Crystal	Case	Functional	Remark	Result
clean W(110)	surface W atom (bonded to 10 W, and to Al of the adsorbate; level with the adsorbate-free surface's top heavy atom; one of 3 alike) beside the adsorbed product of the step AlMe* → Al* + Me* (earlier: AlMe3 monomer dissociates at its bond to Me, then the fragment gives Me to the face), coverage 0.88 per nm²	PBEsol ΔSCF on r2SCAN+rVV10 geometries	its lab check passed, but had no case like this; the product may have lower forms	W 4f7/2 core-level binding energy (CLBE, Fermi-level reference, aligned to one measured peak) 30.99 eV; E_B(W 4f7/2) − E_B(substrate W 4f7/2) -0.40 eV
hydroxylated hexagonal La2O3(0001) (10.0 OH/nm²)	W atom (in F5W; bonded to 5 F, and to 2 O of the surface) of the adsorbed product of the step O-H* + WF6 → O-WF5* + HF, coverage 0.83 per nm²	HSE06 ΔSCF on r2SCAN+rVV10 geometries	its lab check passed, but had no case like this; one of several forms of this termination; the surface is metastable, as it has a lower form; its calibration, in a metal, may not carry over; the product may have lower forms; a little less sure, as it converged slowly; less sure for a transition metal in a compound	E_B(W 4f7/2) (adsorbate-free surface E_vac = 0, calibrated to one experimental line) 40.07 eV
amorphous SiO2 with 4.1 OH per nm²	W atom (in Cl4W; bonded to 4 Cl, and to 2 O of the surface) of the adsorbed product of the step O-H* + O-WCl5* → (O)2WCl4* + HCl (earlier: WCl6 binds at O-H and loses Cl as HCl), coverage 0.69 per nm²	PBEsol ΔSCF on r2SCAN+rVV10 geometries	its lab check passed, but had no case like this; one small patch, and a learned potential made the glass; the surface is metastable, as it has a lower form; its calibration, in a metal, may not carry over; the product may have lower forms; less sure, as electrons probably drifted into a level that the hole pulls down; functionals disagree widely; less sure for a transition metal in a compound	E_B(W 4f7/2) (adsorbate-free surface E_vac = 0, calibrated to one experimental line) 41.78 eV
hydroxylated m-ZrO2(-111) slab with 4.5 bridge-bonded OH per nm² of surface	W atom (bonded to 6 F, and to 2 O of the surface) of intact adsorbed WF6, coverage 0.75 per nm²	r2SCAN ΔSCF on r2SCAN+rVV10 geometries	its lab check passed, but had no case like this; its calibration, in a metal, may not carry over; a bond of the surface opens; less sure, as electrons probably drifted into a level that the hole pulls down; functionals disagree widely; less sure for a transition metal in a compound	E_B(W 4f7/2) (adsorbate-free surface E_vac = 0, calibrated to one experimental line) 42.01 eV
clean C54-TiSi2(001)	W atom (in Cl3W; bonded to 3 Cl, and to 2 Si and 2 Ti of the surface) of reacted WCl6 (split into Cl3W (on Si and Ti) and 3 × Cl (on Ti)), coverage 0.64 per nm²	RPBE ΔSCF on r2SCAN+rVV10 geometries	its lab check passed, but had no case like this; the thin slab distorts; the surface is metastable, as it has a lower form; its calibration, in a metal, may not carry over; other products may be lower; less sure for a transition metal in a compound	W 4f7/2 core-level binding energy (CLBE, Fermi-level reference, aligned to one measured peak) 31.40 eV